First-principles data

compound & symmetry & case & theory & result \\
\hline
TiTaZnC & #160 & (11$\bar{2}$0) facet, 9.2 Å thick layer & SevenNet-0 (machine-learned potential) & surface energy 2.1 J/m² \\
Ba3Au2Zn2P4 & P-3m1 & - & r2SCAN+SOC & density of states within about 0.4 eV of the Fermi level 0.138 states/eV per atom \\